Computed values

Compound	Space group	Case	Functional	Remark	Result
the gas-phase oxidative addition IrH(CO)3 + CH4 → IrH2(CH3)(CO)3	-	-	ωB97X-D3(BJ)	-	q$_{Hirshfeld}$(Ir) in the first reactant -0.10 e; second reactant's reacting C–H bond length 1.10 Å; Mayer bond order of the second reactant's reacting carbon–hydrogen bond 1.00; Hirshfeld charge of the carbon atom in the second reactant -0.17 e
fluorinated monoclinic HfO2(001), with 7.6 bridging F per nm², then modified (added HF: 0.9 per nm²)	-	recoil ejection of HfF from the surface, collective outward-normal kick to HfF, 4 Hf-O and 2 Hf-F surface bonds, Hf 1.74 Å below the highest atom, 1.06 nm² cell, 0 K	r²SCAN	-	average Bader charge on the bonded O neighbours prior to recoil -1.33 e
wurtzite GaN	P63mc	Mn on Ga's site next to P on N's site, charge +2, C3v symmetry, local vibrational mode: the 2nd highest of 2, 2-fold degenerate, in a phonon gap	r²SCAN	its lab check passed, but had no case like this	harmonic vibrational frequency 420 cm⁻¹
zinc-blende indium(III) antimonide	-	Au in an interstitial position	HSE06	a lower state may be missing; this method missed its lab check	highest stable defect charge state 1 e; lower end of the stable charge-state range 0.00 e